First-principles data

Task: estimate the r2SCAN with semicore states result for a Ga atom (bonded to 4 O at 1.82 to 1.91 Å) in InGaZnO4 (amorphous, quench rate = 3 K/ps) (quenched, defect-free, sample ID 7) (remark: such values missed their lab check; a learned potential made the glass).
Answer: quadrupole coupling C_Q of ⁷¹Ga 15.2 MHz